Computed values

orthorhombic GeTi₂O₆ in C222, orthorhombic | SevenNet-l3i5 (machine-learned potential) | lowest zone-centre optic mode frequency (negative when imaginary): -31.91 cm-1
Sc5AlN6 in P-6m2 | DFT (PBEsol) | lowest zone-centre optic mode frequency (negative when imaginary): 140.3 cm-1 | ε∞ (isotropic average): 7.418 | mean long-wavelength refractive index: 2.724
trigonal ScInAl₂N₄ in P3m1, trigonal, -3% biaxial strain in the (10-10) plane, other dimensions held | DFT (PBEsol) | lowest zone-centre optic mode frequency (negative when imaginary): 65.56 cm-1 | ε∞ (isotropic average): 5.844 | mean long-wavelength refractive index: 2.417
GeSe, two-dimensional structure | DFT (PBE) | lowest zone-centre optic mode frequency (negative when imaginary): 73.49 cm-1
tetragonal Pb₂SnTiO₆ in P4mm, tetragonal | DFT (PBE) | lowest zone-centre optic mode frequency (negative when imaginary): 22.16 cm-1
tetragonal RuIrGeSi in P4mm, tetragonal, +1% biaxial strain in the (001) plane, other dimensions held | SevenNet-l3i5 (machine-learned potential) | lowest zone-centre optic mode frequency (negative when imaginary): -46.87 cm-1
InSc2Al3N6 in Amm2 | PET-OMAD-S+D3(BJ) (machine-learned potential) | lowest zone-centre optic mode frequency (negative when imaginary): 83.35 cm-1
cubic BaSnO3 in Pm-3m, -2.4% biaxial strain in the (110) plane | DFT (PBE) | lowest zone-centre optic mode frequency (negative when imaginary): 116.0 cm-1
HfTe2 in P-3m1, +2.4% uniaxial strain along [0001] | PBE+D3(BJ) | lowest zone-centre optic mode frequency (negative when imaginary): 101.0 cm-1
trigonal HgMg₂SeTe₂ in P3m1, trigonal, +2.4% biaxial strain in the (0001) plane, other dimensions held | PET-OMAD-S+D3(BJ) (machine-learned potential) | lowest zone-centre optic mode frequency (negative when imaginary): 23.36 cm-1
cubic Mo₃NbN₄ in Pm3̄m, cubic | DFT (PBE) | lowest zone-centre optic mode frequency (negative when imaginary): -335.1 cm-1
orthorhombic Pd₂NiAg₂Cu₇ in Pmm2, orthorhombic | EAM (force field) | lowest zone-centre optic mode frequency (negative when imaginary): 65.48 cm-1
rhombohedral ZnSiTe₃ in R3c, rhombohedral | WC | lowest zone-centre optic mode frequency (negative when imaginary): 47.11 cm-1
tetragonal KSn₂Cl₅ in I4/mcm, tetragonal, at 2 GPa | DFT (PBE) | lowest zone-centre optic mode frequency (negative when imaginary): 43.81 cm-1 | ε∞ (isotropic average): 4.468 | mean long-wavelength refractive index: 2.114 | Δn (ne − no): -0.316
monoclinic Mg₂GeSiN₄ in Pc, monoclinic | SevenNet-l3i5 (machine-learned potential) | lowest zone-centre optic mode frequency (negative when imaginary): 180.1 cm-1
tetragonal Sr₂ZrTiO₆ in P4/mmm, tetragonal, at 15 GPa | DFT (PBE) | lowest zone-centre optic mode frequency (negative when imaginary): -200.9 cm-1
cubic RbCr₂O₆ in Fd3̄m, cubic | PET-OMat-S (machine-learned potential) | lowest zone-centre optic mode frequency (negative when imaginary): -482.7 cm-1
cubic Cs₄Pb₃GeBr₁₂ in Im3̄m, cubic | MACE-MPA-0 (machine-learned potential) | lowest zone-centre optic mode frequency (negative when imaginary): -63.18 cm-1
tetragonal Sr₂SbH in P4/mmm, tetragonal, on the lattice of Sr2SbF | DFT (PBEsol) | lowest zone-centre optic mode frequency (negative when imaginary): 43.75 cm-1
Ge3Si in P3m1, -0.75% biaxial strain in the (0001) plane | PET-OMat-S (machine-learned potential) | lowest zone-centre optic mode frequency (negative when imaginary): 52.60 cm-1
LiAgH2 in Pmn21 | PET-MAD-S 1.6+D3(BJ) (machine-learned potential) | lowest zone-centre optic mode frequency (negative when imaginary): 31.30 cm-1
WO3 in Pm-3m, +0.75% biaxial strain in the (001) plane | BLYP | lowest zone-centre optic mode frequency (negative when imaginary): -317.6 cm-1
MoFeB2 in Pmc21 | MACE-MPA-0 (machine-learned potential) | lowest zone-centre optic mode frequency (negative when imaginary): 111.1 cm-1
trigonal LuAgZnP₂ in P3m1, trigonal | PET-MAD-S 1.6 (machine-learned potential) | lowest zone-centre optic mode frequency (negative when imaginary): 74.44 cm-1